Simulation summary

[r2SCAN meta-GGA] MgRhCuIn [F-43m]: In 5p electron count per atom (filled states) = 2.7, occupied In 5p band center relative to the Fermi level = -3.43 eV
[r2SCAN+U+rVV10] NaTiBr4 [P2/m]: Ti 3d electron count per atom (filled states) = 2.4, occupied Ti 3d band center relative to the valence band maximum = -1.86 eV, Br 4p electron count per atom (filled states) = 5.5, occupied Br 4p band center relative to the valence band maximum = -2.24 eV